DFT results

r2SCAN gives the (110) face of BaSr$_3$Pd [Cmc2$_1$, orthorhombic] (14.8 Å thick layer) (remark: doubtful: it includes the strain energy of another functional's geometry) a surface formation energy of 0.50 J/m^2. HSE06 predicts that the (001) face of Pt$_4$AuSn [P2$_1$/m, monoclinic] (13.8 Å thick layer) (remark: doubtful: it includes the strain energy of another functional's geometry) has a surface formation energy of 1.17 J/m^2. r2SCAN gives the (001) surface of Au5Sn4 [I4/m] (8.1 Å film) a surface formation energy of 0.50 J/m^2. PBEsol gives the (100) face of MnAg$_3$Se$_4$ [I$\bar{4}$2m, tetragonal] (14.6 Å thick layer) a surface formation energy of 0.16 J/m^2.